Simulation summary

## monoclinic lutetium tantalum oxide (LuTa₃O₉) [P2₁, #4], spin-restricted
DFT-r2SCAN results
D_calc: 9.06 g/cm3
E_coh: 7.42 eV atom⁻¹

## hexagonal Gd₆RuBi₂ intermetallic [P6̄2m, #189]
DFT-r2SCAN results
largest atomic magnetic moment: 7.52 μB
magnetization: 2.16 T
energetic preference for ferromagnetism over the lowest-lying alternative ordering: 41 meV per magnetic atom

## hexagonal ordered InTe₀.₅Se₀.₅ [P6̄m2, #187]
Boltzmann equation in r2SCAN+rVV10 results
fractional contribution of intermode tunnelling to κph at T = 300 K from the phonon Boltzmann equation in r2SCAN: 1.00 %
lattice thermal conductivity anisotropy ratio κ_max/κ_min at 300 K (BTE, r2SCAN): 11.25
lattice thermal conductivity along the least conductive direction at 300 K (BTE, r2SCAN): 0.68 W/(m·K)
r2SCAN Boltzmann-equation mean phonon linewidth relative to frequency at 300 K: 1.00 %
isotropic average of the lattice thermal conductivity tensor at 300 K (Boltzmann transport, r2SCAN meta-GGA): 5.36 W/(m·K)

## eta-Ti₄Cu₂O, (311) face
DFT-r2SCAN results
surface energy per unit area: 2.2 J/m^2

## monoclinic yttrium copper telluride (YCuTe₂) [P2/m, #10]
Boltzmann equation in r2SCAN+rVV10 results
fractional contribution of intermode tunnelling to κph at T = 300 K from the phonon Boltzmann equation in r2SCAN: 7.87 %
lattice thermal conductivity anisotropy ratio κ_max/κ_min at 300 K (BTE, r2SCAN): 2.03
lattice thermal conductivity along the least conductive direction at 300 K (BTE, r2SCAN): 1.41 W/(m·K)
r2SCAN Boltzmann-equation mean phonon linewidth relative to frequency at 300 K: 3.12 %
direction-averaged lattice thermal conductivity κL at 300 K from dispersion-corrected r2SCAN: 2.1 W/(m·K)

## monoclinic sodium zinc germanide (Na₂ZnGe₃) [Cm, #8]
r2SCAN, for the best-conducting or the mean polarisation results
remark: above a zero of ε1 at 1.01 eV that is too damped to count
lowest plasmon energy (best-conducting or mean polarization): 13.62 eV

## rhombohedral Bi₄Se₂S [R3̄m, #166], gap: HSE06
r2SCAN+D4, with independent particles results
thickness needed to block 193 nm light to OD 3: 79 nm
refractive index n of the film at 193 nm: 0.73
extinction coefficient k of the film at 193 nm: 1.45

## orthorhombic MgSnAsP [I2₁2₁2₁, #24]
r2SCANh results
calculated Eg: 1.9 eV

## AgInTeSe [I212121]
r2SCAN+rVV10 results
D_calc: 5.86 g/cm3
E_compound − E_competing phases: 11 meV per atom
E_coh: 3.16 eV atom⁻¹

## beta-NaFeO2-type LiGaSe₂
perturbation theory (r2SCAN) results
ε∞ (AMSET input): 5.3

## tetragonal PdTl₂ intermetallic [I4/mcm, #140]
Ziman's formula (on r2SCAN's electron-phonon coupling, with PBEsol's spin-orbit correction) results
d ln ρe-ph/dT at T = 300 K (r2SCAN, SOC-corrected where applicable): 0.338 % per K

## monoclinic magnesium zirconium oxide (Mg₂ZrO₄) [C2/m, #12]
r2SCAN, at 300 K with vibrations results
mean atomic volume at T = 300 K (r²SCAN, lattice vibrations included): 13.05 Å³/atom